Computed values

CsK$_2$Ag$_3$P$_2$ [R$\bar{3}$m, no. 166]
functional: r²SCAN+rVV10
energy separation between the two highest valence bands: 0.00 eV